First-principles data

We ran PBEsol ΔSCF on r2SCAN+rVV10 geometries on a surface O atom (bonded to 2 Si; 1.6 Å below the surface's top heavy atom; one of 5 alike) of α-quartz SiO2(10-10) with 7.6 vicinal silanols per nm² (remark: its lab check passed, but had no case like this) and found that its vacuum-referenced O 1s core-level binding energy calibrated against one experimental peak is 538.38 eV and its ΔEB(O 1s) relative to the substrate line is 0.30 eV.